DFT results

CuPt-ordered InGaSb2 (R3m)
functional: PBEsol
density of states within about 0.4 eV of the Fermi level: 0.058 states/eV per atom

Y5SbBi4 (Immm), neutral Bi vacancy (site 2 of 2), 30-atom cell
functional: HSE06
density of states within about 0.4 eV of the Fermi level: 0.181 states/eV per atom

Sr2Pt4AlSi3 (P-4m2), neutral Al antisite on the Sr site (Al_{Sr}), 30-atom host supercell
functional: r2SCAN
density of states within about 0.4 eV of the Fermi level: 0.438 states/eV per atom

Mg3YCu8 (Cm), neutral Cu vacancy defect (v_{Cu}) (site 2 of 4), 36-atom host supercell
functional: r2SCAN+SOC
density of states within about 0.4 eV of the Fermi level: 0.450 states/eV per atom